Calculated properties

Within ωB97X-D3(BJ), gaseous CoHCl (name: chlorohydridocobalt) is found to have a Co-H distance of 1.568 Å, a Co-Cl distance of 2.151 Å and a Cl-Co-H angle of 179 degrees.

gaseous CoH (name: cobalt monohydride) was studied in ωB97X-D3(BJ), where its Co-H distance equals 1.533 Å.